PBE0-D3(BJ)/SMD//B3LYP-D4 gives the aqueous cleavage of the Si-O bond of Si(C(CH3)3)(CH3)2-OSiH3 (a cluster model of a silylated oxide or low-k film) by water (helped by H3PO4) (adduct-free direct pathway, 1 M etchant, 3 added explicit waters) (remark: this method missed its lab check; the change with temperature is unreliable) a log10 of the Eyring rate per bond in s⁻¹ (80 °C, 1 mol/L of etchant) of -7.5 and a log10 of the Eyring rate per bond in s⁻¹ (160 °C, 1 mol/L of etchant) of -5.6.
LC-ωPBE-D3(BJ)/SMD//B3LYP-D4 predicts that the reaction of the F⁻ anion with ScF₂(H₂O)–OSc(OH)₂(H₂O) (model compound for Sc₂O₃) that cleaves the Sc–O linkage in water (pathway with the entering group first bound to the metal, at 1 M etchant with 3 more explicit waters) (remark: this method missed its lab check; the change with temperature is unreliable; the metal has fewer neighbors than in many solids, so may react far more easily than its film; the metal may hold too few waters; ωB97M-V's barriers on metals are below measured ones; forms with a further bridge, which can be much lower, were left out) has a log10 of the Eyring rate per bond in s⁻¹ (80 °C, 1 mol/L of etchant) of 5.6.
LC-ωPBE-D3(BJ)/SMD//B3LYP-D4 gives the aqueous cleavage of the Zn-S bond of Zn(OH)(H2O)2-SH (a cluster model of ZnS) by H3PO4 (3 further explicit waters, etchant at 1 mol/L, a path on which the metal first binds the new group) (remark: this method missed its lab check; the change with temperature is unreliable; the metal has fewer neighbors than in many solids, so may react far more easily than its film; the metal may hold too few waters; ωB97M-V's barriers on metals are below measured ones) a log10 of the Eyring rate per bond in s⁻¹ (80 °C, 1 mol/L of etchant) of 4.1 and a log10 of the Eyring rate per bond in s⁻¹ (160 °C, 1 mol/L of etchant) of 5.7.
PBE0-D3(BJ)/SMD//B3LYP-D4 predicts that the aqueous cleavage of the Si-O bond of Si(NH2)3-OSiH3 (a cluster model of silicon oxynitride) by water (helped by NH3) (3 further explicit waters, etchant at 1 mol/L, associative path) (remark: this method missed its lab check; the change with temperature is unreliable; probably overstates the barrier, as another protonated group would leave first) has a log10 of the Eyring rate per bond in s⁻¹ (80 °C, 1 mol/L of etchant) of 1.9.
LC-ωPBE-D3(BJ)/SMD//B3LYP-D4 gives HF/H₃PO₄ etching of the Si–O bond of Si(OH)₂–O in the cyclic cluster Si(OH)₂O(SiH₂O) modelling strained SiO₂, in aqueous solution (associative route in 1 M pre-associated etchant with 3 extra explicit solvent waters) (remark: this method missed its lab check; the change with temperature is unreliable) a log10 of the Eyring rate per bond in s⁻¹ (80 °C, 1 mol/L of preassociated etchant) of 8.0 and a log10 of the Eyring rate per bond in s⁻¹ (160 °C, 1 mol/L of preassociated etchant) of 7.1.
LC-ωPBE-D3(BJ)/SMD//B3LYP-D4 gives the aqueous reaction of HF with HfF₃-NHHf(OH)₃ (a model cluster for the oxidised surface of hafnium nitride) that breaks the Hf–N bond (pathway with the entering group first bound to the metal, at 1 M etchant with 3 more explicit waters) (remark: this method missed its lab check; the change with temperature is unreliable; the metal has fewer neighbors than in many solids, so may react far more easily than its film; the metal may hold too few waters; ωB97M-V's barriers on metals are below measured ones; forms with a further bridge, which can be much lower, were left out) a log10 of the Eyring rate per bond in s⁻¹ (80 °C, 1 mol/L of etchant) of 2.0.
LC-ωPBE-D3(BJ)/SMD//B3LYP-D4 predicts that SiH(OH)₂-NHSiH₃ + HO₂⁻ (O-O intact) in aqueous solution, Si-N bond cleavage (silicon nitride cluster model) (3 extra explicit H2O, [etchant] = 1 M, associative pathway) (remark: this method missed its lab check; the change with temperature is unreliable; ωB97M-V's Si-N barriers are far below those from measured etch rates) has a log10 of the Eyring rate per bond in s⁻¹ (80 °C, 1 mol/L of etchant) of 7.6.
ωB97M-V/C-PCM//B3LYP-D4 predicts that the aqueous cleavage of the Ge-O bond of Ge(OH)3-OGe(OH)3 (a cluster model of GeO2) by OH⁻ (no further explicit waters, etchant at 1 mol/L, associative path) (remark: this method missed its lab check; the change with temperature is unreliable; with so few waters the barrier may be far off) has a log10 of the Eyring rate per bond in s⁻¹ (80 °C, 1 mol/L of etchant) of 8.1.
PBE0-D3(BJ)/SMD//B3LYP-D4 predicts that Si-O bond breaking by F⁻ in the water-solvated Si(CH₃)(OH)₂-OSiH₃ cluster model of a low-dielectric-constant organosilicate (etchant 1 mol dm⁻³, 1 additional explicit solvent water, associative mechanism) (remark: this method missed its lab check; the change with temperature is unreliable; with so few waters the barrier may be far off) has a log10 of the Eyring rate per bond in s⁻¹ (80 °C, 1 mol/L of etchant) of 6.0.
LC-ωPBE-D3(BJ)/SMD//B3LYP-D4 gives the oxidation of the Ge–Ge bond in the Ge model cluster GeH₂(GeH₃)-GeH₃ by aqueous H₂O₂ (oxidation in a single elementary step, 1 molar etchant, 3 more waters included explicitly) (remark: this method missed its lab check; the change with temperature is unreliable; ωB97M-V's barriers for Ge and SiGe are far above those from measured etch rates) a log10 of the Eyring rate per bond in s⁻¹ (80 °C, 1 mol/L of etchant) of -18.5.
LC-ωPBE-D3(BJ)/SMD//B3LYP-D4 gives the aqueous oxidation of the Si-Si bond of SiF3-Si(SiH3)(GeH3)2 (a cluster model of SiGe) by H2O2 (3 further explicit waters, etchant at 1 mol/L, multistep oxidation) (remark: this method missed its lab check; the change with temperature is unreliable) a log10 of the Eyring rate per bond in s⁻¹ (80 °C, 1 mol/L of etchant) of -1.5.
PBE0-D3(BJ)/SMD//B3LYP-D4 predicts that the aqueous cleavage of the Si-O bond of Si(OH)2-O in the ring Si(OH)2O(SiH2O) (a cluster model of strained SiO2) by F⁻ with NH4⁺ (associative route in 1 M pre-associated etchant with 3 extra explicit solvent waters) (remark: this method missed its lab check; the change with temperature is unreliable) has a log10 of the Eyring rate per bond in s⁻¹ (80 °C, 1 mol/L of preassociated etchant) of 7.9.
PBE0-D3(BJ)/SMD//B3LYP-D4 gives the aqueous cleavage of the Sc-O bond of Sc(OH)2(H2O)-OSc(OH)2(H2O) (a cluster model of Sc2O3) by HF2⁻ (3 further explicit waters, etchant at 1 mol/L, a path on which the metal first binds the new group) (remark: this method missed its lab check; the change with temperature is unreliable; the metal has fewer neighbors than in many solids, so may react far more easily than its film; the metal may hold too few waters; ωB97M-V's barriers on metals are below measured ones; forms with a further bridge, which can be much lower, were left out) a log10 of the Eyring rate per bond in s⁻¹ (80 °C, 1 mol/L of etchant) of 5.4.
PBE0-D3(BJ)/SMD//B3LYP-D4 gives the aqueous cleavage of the Si-Si bond of Si(SiH3)3-SiH3 (a cluster model of silicon) by HF with H3O⁺ (3 further explicit waters, etchant at 1 mol/L, its parts already together, direct path with no adduct) (remark: this method missed its lab check; the change with temperature is unreliable) a log10 of the Eyring rate per bond in s⁻¹ (80 °C, 1 mol/L of preassociated etchant) of -15.0.
LC-ωPBE-D3(BJ)/SMD//B3LYP-D4 predicts that the wet-etch step in which H₃PO₄ in water breaks the Mo-O bond of the MoO₃ cluster model MoO₂(OH)-OMoO₂OH (1 explicit waters added, 1 mol/L etchant, incoming group attaches to the metal first) (remark: this method missed its lab check; the change with temperature is unreliable; the metal has fewer neighbors than in many solids, so may react far more easily than its film; the metal may hold too few waters; ωB97M-V's barriers on metals are below measured ones; forms with a further bridge, which can be much lower, were left out) has a log10 of the Eyring rate per bond in s⁻¹ (80 °C, 1 mol/L of etchant) of 7.5 and a log10 of the Eyring rate per bond in s⁻¹ (160 °C, 1 mol/L of etchant) of 7.7.
r2SCAN-D4/SMD//B3LYP-D4 predicts that Ge–Ge bond breaking in GeH(GeH₃)₂–GeH₃ by hydrolysis under acid (H₃O⁺) in aqueous medium, a molecular model of germanium (3 extra explicit H2O, [etchant] = 1 M, dissociative mechanism) (remark: this method missed its lab check; the change with temperature is unreliable; ωB97M-V's barriers for Ge and SiGe are far above those from measured etch rates) has a log10 of the Eyring rate per bond in s⁻¹ (80 °C, 1 mol/L of etchant) of -15.5 and a log10 of the Eyring rate per bond in s⁻¹ (160 °C, 1 mol/L of etchant) of -11.9.
LC-ωPBE-D3(BJ)/SMD//B3LYP-D4 gives the aqueous cleavage of the Si-Si bond of Si(OH)3-SiH2SiH3 (a cluster model of silicon) by OH⁻ (3 further explicit waters, etchant at 1 mol/L, associative path) (remark: this method missed its lab check; the change with temperature is unreliable) a log10 of the Eyring rate per bond in s⁻¹ (80 °C, 1 mol/L of etchant) of 5.3.
ωB97M-V/C-PCM//B3LYP-D4 predicts that Si-N cleavage by F⁻(aq) + NH₄⁺(aq) in Si(NHSiH₃)(NH₂)₂-NH₂ (SiN cluster model) (associative route in 1 M pre-associated etchant with 3 extra explicit solvent waters) (remark: this method missed its lab check; the change with temperature is unreliable; ωB97M-V's Si-N barriers are far below those from measured etch rates) has a log10 of the Eyring rate per bond in s⁻¹ (80 °C, 1 mol/L of preassociated etchant) of 5.0.
DLPNO-CCSD(T)/CBS//B3LYP-D4 plus ωB97M-V/SMD solvation gives the aqueous cleavage of the Si-O bond of Si(SiH3)3-OH (a cluster model of silicon) by acid hydrolysis with H3O⁺ (3 extra explicit H2O, [etchant] = 1 M, associative pathway) (remark: this method missed its lab check; the change with temperature is unreliable; rough, as its top isn't a saddle; probably too high, as the hydronium must stay beside the bond) a log10 of the Eyring rate per bond in s⁻¹ (80 °C, 1 mol/L of etchant) of -0.8 and a log10 of the Eyring rate per bond in s⁻¹ (160 °C, 1 mol/L of etchant) of -0.1.
PBE0-D3(BJ)/SMD//B3LYP-D4 predicts that the aqueous cleavage of the Ge-Si bond of GeH(SiH3)(OH)-SiH3 (a cluster model of SiGe) by HF2⁻ with NH4⁺ (3 further explicit waters, etchant at 1 mol/L, its parts already together, direct path with no adduct) (remark: this method missed its lab check; the change with temperature is unreliable; ωB97M-V's barriers for Ge and SiGe are far above those from measured etch rates) has a log10 of the Eyring rate per bond in s⁻¹ (80 °C, 1 mol/L of preassociated etchant) of -9.5.
ωB97M-V/SMD//B3LYP-D4 predicts that the aqueous cleavage of the Hf-O bond of HfF3-OSi(OH)3 (a cluster model of a silicate of Hf) by OH⁻ (3 further explicit waters, etchant at 1 mol/L, hydrolysis) (remark: this method missed its lab check; the metal has fewer neighbors than in many solids, so may react far more easily than its film; the metal may hold too few waters; ωB97M-V's barriers on metals are below measured ones; forms with a further bridge, which can be much lower, were left out) has a log10 of the Eyring rate per bond in s⁻¹ (25 °C, 1 mol/L of etchant) of 3.8.
PBE0-D3(BJ)/SMD//B3LYP-D4 gives aqueous-phase rupture of the Si–O linkage by HF in gallium silicate modeled as the cluster SiF₃-OGa(OH)₂(H₂O) (3 extra explicit H2O, [etchant] = 1 M, associative pathway) (remark: this method missed its lab check; the change with temperature is unreliable; the metal has fewer neighbors than in many solids, so may react far more easily than its film; the metal may hold too few waters; forms with a further bridge, which can be much lower, were left out) a log10 of the Eyring rate per bond in s⁻¹ (80 °C, 1 mol/L of etchant) of 7.3.
LC-ωPBE-D3(BJ)/SMD//B3LYP-D4 gives the cleavage of the Si–C bond in Si(OH)F₂-CH₂SiH₃ (model cluster for SiC or SiCO) by aqueous NH₂O⁻ (3 extra explicit H2O, [etchant] = 1 M, associative pathway) (remark: this method missed its lab check; the change with temperature is unreliable) a log10 of the Eyring rate per bond in s⁻¹ (80 °C, 1 mol/L of etchant) of -4.9.
DLPNO-CCSD(T)/CBS//B3LYP-D4 plus ωB97M-V/SMD solvation predicts that the Si(OH)₃-SiH₂F + HO₂⁻ reaction in water (Si–Si bond oxidation, silicon cluster model) (with 3 extra water molecules treated explicitly, 1 mol L⁻¹ etchant, oxidation via a multistep mechanism) (remark: this method missed its lab check; the change with temperature is unreliable) has a log10 of the Eyring rate per bond in s⁻¹ (80 °C, 1 mol/L of etchant) of 9.5.